DFT results

transition state of the gas-phase abstraction Ir(cod)Cp + H → Ir(cyclo[CH2CH2CHCHCH2CHCHCH])Cp + H2, doublet path; cod: 1,5-cyclooctadiene by ωB97X-D3(BJ) → C-H distance (breaking bond) 1.30 Å, C-H Mayer bond order (breaking bond) 0.53, H-H distance (forming bond) 1.00 Å, H-H Mayer bond order (forming bond) 0.44